[r²SCAN] Sc2O2S [P-3m1]: 1D u_rms(Sc) at 298 K = 0.065 angstrom, 1D u_rms(O) at 298 K = 0.071 angstrom, 1D u_rms(S) at 298 K = 0.072 angstrom